First-principles data

SrSnO3/PbTiO3 on PbTiO3(001) was studied in a dielectric-dependent hybrid + spin-orbit coupling (remark: this method failed a lab check: barrier for electrons), where its electron barrier from the first layer into the second equals -0.307 eV.

Within r²SCAN+rVV10, hexagonal Ta4AlC3(0001) on top of orthorhombic titanium monosilicide (001) is found to have a work of separation of 3.77 J/m², a shortest distance across of 2.53 Å and a contact potential of 0.95 eV.

Within r2SCAN, Ni3B on AlN(000-1) is found to have an interface energy of 2.34 J/m².

Within r²SCAN+rVV10, cubic hafnium carbide (100) on top of tetragonal Cu2HgSiTe4(001) (remark: this method failed a lab check: work of separation) is found to have a work of separation of 0.96 J/m².